{"compound": "C-decorated Σ13(510)/[001] STGB in bcc-Mo", "system": "solute coverage 1.32 atoms/nm²", "method": "RPBE", "remark": "the same calculation in r2SCAN missed its lab check", "segregation energy from its most stable site in bulk Mo (negative if bound) (most stable site) [eV]": -2.36}